DFT results

r2SCAN meta-GGA run on hexagonal YPt₂Al (P6₃/mmc), (101̄3) face finished: work function = 3.85 eV
r2SCAN meta-GGA run on orthorhombic Hf₂TaC₃ (Pnma), (010) face finished: work function = 3.45 eV
r2SCAN meta-GGA run on monoclinic Y₆As₅Se (C2/m), (131) face finished: work function = 3.37 eV
r²SCAN+rVV10 run on rhombohedral Nd₂InTe (R3̄m), (101̄4) face finished: work function = 3.66 eV
r2SCAN meta-GGA run on ThAuAl2 (Cmcm), (001) surface finished: work function = 4.14 eV
r2SCAN meta-GGA run on hexagonal LaCuSi (P6₃/mmc), (101̄3) face finished: work function = 3.01 eV
r2SCAN meta-GGA run on rhombohedral K₆PdPb₂ (R3̄m), (0001) face finished: work function = 1.81 eV
r2SCAN meta-GGA run on orthorhombic Cu₅Au₆ (Immm), (112) face finished: work function = 4.82 eV
r2SCAN meta-GGA run on Gd3InSi (Cmmm), (120) surface finished: work function = 3.57 eV
DFT (PBEsol) run on orthorhombic Zr₂TiN (Immm), (103) face finished: work function = 3.64 eV
r2SCAN meta-GGA run on tetragonal Ti₂N₂F (I4/mmm), (110) face finished: work function = 3.53 eV
r2SCAN meta-GGA run on tetragonal La₉In₄ (I4/m), (301) face finished: work function = 3.22 eV